First-principles data

At the r2SCAN+rVV10 level, the reaction Mg-O + H2O → Mg-OH + H-O of one molecule with one Mg-O bond in amorphous MgAl2O4 (at one 2.27 Å bond picked for a low transition state, with the attacked Mg bonded to 5 O, and the leaving O to 2 Al and 2 Mg at angles of 86°, 89° and 127° to the bond, in the product) (remark: a learned potential made the glass; other bonds change too) shows a Mg···O separation of the attacked centre and the leaving atom of 2.98 angstrom, a distance between the attacked Mg and the O of the molecule of 2.23 angstrom, a distance d(O–H) between the molecule's O and the H being transferred of 1.70 angstrom and an O···H distance (leaving atom to transferred atom) of 1.01 angstrom. According to r2SCAN+rVV10, the reaction Mg-O + H2O → Mg-OH + H-O of one molecule with one Mg-O bond in non-crystalline MgSiO3 (at one 1.99 Å bond picked as typical, with the attacked Mg bonded to 5 O, and the leaving O to 1 Si and 2 Mg at angles of 121° and 145° to the bond, with the molecule beside it, before it reacts) (remark: a learned potential made the glass; other bonds change too) has a Mg···O separation of the attacked centre and the leaving atom of 2.05 angstrom, a distance between the attacked Mg and the O of the molecule of 3.42 angstrom, a distance d(O–H) between the molecule's O and the H being transferred of 0.99 angstrom and an O···H distance (leaving atom to transferred atom) of 1.80 angstrom.